DFT results

Crystal, Space group, Case, Theory, Result
F₆GeIn, "R3̄, #148", -, r2SCAN+rVV10, modulus of rigidity 17 GPa; Young's modulus 42 GPa
beta-K2SO4-type rubidium tetrabromozincate, -, -, hybrid DFT (HSE06), calculated band gap 4.95 eV
YSbSe, P4/nmm, spin-orbit: if heavy, "the bands' velocities (r2SCAN, with PBEsol's spin-orbit correction)", "Drude plasma frequency from r2SCAN, SOC-corrected where applicable 4.43 eV"
As₂Co₂NiO₈, "Cmce, #64", -, r2SCAN+U, total magnetic moment per atom 0.00 μB per atom
MnNi2Ge3, Pnma, -, "r2SCAN, Reuss's bound at 300 K", bulk modulus (Reuss bound) at 300 K calculated with r²SCAN 107.3 GPa
ordered K₀.₅Na₀.₅AlBiSb₃, "Pmn2₁, #31", -, r2SCAN+rVV10, formation energy from the elements -0.26 eV per atom
As₂Ca₃F₄Hf, "P3̄m1, #164", -, DFT (r2SCAN), compression modulus 83 GPa
magnesium manganese platinum oxide MgMnPt₂O₆, "R3, #146", -, r2SCAN+U, formation energy from the elements -1.46 eV per atom
Pd₃Au₂Cd intermetallic, "C2/m, #12", -, DFT (r2SCAN), total magnetic moment per atom 0.00 μB per atom
CsO₈S₂Sb, "P3̄, #147", (011̄2) surface plane, r2SCAN+rVV10, specific surface energy 0.18 J/m^2
CuPS, P61, (11-20) surface, r2SCAN+rVV10, specific surface energy 0.70 J/m^2
iron antimonate, "I4₁md, #109", temperature: 300, "Boltzmann equation in PET-OMat, on a structure that the potential relaxed and DFT didn't", "orientationally averaged κ_ph at T = 300 K from the BTE with MLIP force constants 20.04 W/(m K); largest principal value of the lattice thermal conductivity tensor at 300 K (machine learning interatomic potential, phonon BTE) 24.93 W/(m K); lowest directional lattice thermal conductivity at 300 K from the Boltzmann transport equation with a machine-learning interatomic potential 17.59 W/(m K); κ_L anisotropy (max/min) at 300 K from the phonon BTE with an ML potential 1.42; isotropic average of κ_l at 300 K in the absence of isotopic disorder (MLFF-based Boltzmann transport calculation) 20.15 W/(m K); average phonon linewidth-to-frequency ratio at 300 K from the Boltzmann transport equation with a machine-learned interatomic potential 1.13 %"
ordered SnTe₀.₂S₀.₈, "Cmc2₁, #36", -, r2SCAN+rVV10, "phonon MFP at 50% of cumulative κ_L at 300 K from the Boltzmann transport equation with r2SCAN 9.2 nm; isotropic average of the lattice thermal conductivity tensor at 300 K without isotopic disorder (phonon Boltzmann equation, r2SCAN meta-GGA) 1.69 W/(m K); four-phonon scattering fraction for heat-carrying modes at 300 K from the Boltzmann transport equation with r2SCAN 12.9 %; phonon thermal conductivity κ_ph in the direction where it is highest, from the Boltzmann equation with r2SCAN at 300 K 2.96 W/(m K)"
CaPd intermetallic, "Cmcm, #63", -, DFT (PBEsol), cell volume per atom 22.5 A^3/atom
Mg3Rh4Al, Im-3m, -, DFT (r2SCAN), theoretical density 7.46 g/cc; decomposition energy ΔE_d (compound minus competing phases) 6 meV per atom; E_coh per atom 4.49 eV per atom; total DOS at the Fermi energy 0.37 per eV per atom
indium nitride, "P6₃mc, #186", -, "Meep, on r2SCAN", wire-grid polarizer extinction ratio at 193 nm 35.9 dB; transmission of the wire grid at 193 nm 29 %
Ga₂GeTe, "I4̄2d, #122", -, DFT (r2SCAN), modulus of rigidity 33.6 GPa; Young's modulus 83.3 GPa
BaLaO₆ScTi, "R3, #146", -, "MPB, on r2SCAN with the gap of HSE06", lower wavelength bound of a waveguide's anomalous-dispersion regime 603 nm
lanthanum scandium oxide La₂Sc₂O₅, "Imma, #74", -, DFT (r2SCAN), theoretical density 5.68 g/cc; decomposition energy ΔE_d (compound minus competing phases) 88 meV per atom; E_coh per atom 6.81 eV per atom; total DOS at the Fermi energy 0.04 per eV per atom
cesium titanium molybdenum oxide Cs₂TiMo₃O₁₂, "P321, #150", -, DFT (r2SCAN), ε_elec from r2SCAN 2.87
Cd2ZnI6, Cm, -, "r2SCAN with the gap of HSE06, with independent particles", film extinction coefficient at 193 nm 1.17; index of refraction of the film at 193 nm 2.56
ordered W₀.₅Mo₀.₅Se₀.₅S₁.₅, "P3m1, #156", -, hybrid DFT (HSE06), calculated band gap 1.06 eV
Se₄Te₂, "P1̄, #2", -, r2SCAN+rVV10, total magnetic moment per atom 0.00 μB per atom
N₄OTi₅, "P6₃/mmc, #194", -, DFT (r2SCAN), theoretical density 5.40 g/cc; decomposition energy ΔE_d (compound minus competing phases) 31 meV per atom; E_coh per atom 6.63 eV per atom; total DOS at the Fermi energy 0.44 per eV per atom